{"formula": "the gas-phase dissociation ClOF → ClF + O", "xc": "CCSD(T)//ωB97X-D3(BJ)", "remark": "not checked against measurements", "bond dissociation energy D_0 [eV]": 1.62}
{"formula": "gas-phase dissociation GeMe3(Me-amd) → GeMe3 + Me-amd", "case": "Me-amd: N,N'-dimethylacetamidinato", "xc": "ωB97M-V//ωB97X-D3(BJ)", "remark": "not checked against measurements", "bond dissociation energy D_0 [eV]": 3.39}
{"formula": "CoO(OH)₂(g) dissociating to CoO(OH)(g) and OH(g)", "xc": "ωB97M-V//ωB97X-D3(BJ)", "remark": "not checked against measurements; unsure, as CCSD(T) disagrees; the double hybrid and the other functionals disagree", "bond dissociation energy D_0 [eV]": 2.06}
{"formula": "VO(OH)₃(g) dissociating to VO(OH)₂(g) and OH(g)", "xc": "ωB97M-V//ωB97X-D3(BJ)", "remark": "not checked against measurements; unsure, as CCSD(T) disagrees", "bond dissociation energy D_0 [eV]": 3.84}
{"formula": "the gas-phase dissociation WI5 → WI4 + I", "xc": "PBE0-D3(BJ)//ωB97X-D3(BJ)", "remark": "not checked against measurements", "bond dissociation energy D_0 [eV]": 1.27}
{"formula": "removal of one oxygen atom from an isolated MoOF₃ molecule to leave MoF₃", "xc": "B2GP-PLYP-D3(BJ)//ωB97X-D3(BJ)", "remark": "not checked against measurements", "bond dissociation energy D_0 [eV]": 6.19}
{"formula": "TiF₄(NH₃)(g) dissociating to TiF₄(g) and NH₃(g)", "xc": "r2SCAN-D4//ωB97X-D3(BJ)", "remark": "not checked against measurements", "bond dissociation energy D_0 [eV]": 0.76}
{"formula": "gas-phase dissociation BH2(OEt) → BH2 + OEt", "xc": "ωB97M-V//ωB97X-D3(BJ)", "remark": "not checked against measurements; a structure keeps a stray imaginary mode", "bond dissociation energy D_0 [eV]": 5.99}